Calculated properties

compound & space group & functional & remark & mixing enthalpy with respect to Immm CsNa$_{2}$F$_{3}$ and Immm CsLi$_{2}$F$_{3}$ [meV atom⁻¹] \\
\hline
Cs$_{2}$Na$_{3}$LiF$_{6}$ & C2 & HSE06 hybrid DFT & doubtful: it includes the strain energy of another functional's geometry & 7.85 \\
Cs$_{2}$NaLi$_{3}$F$_{6}$ & C2 & HSE06 hybrid DFT & doubtful: it includes the strain energy of another functional's geometry & 2.518 \\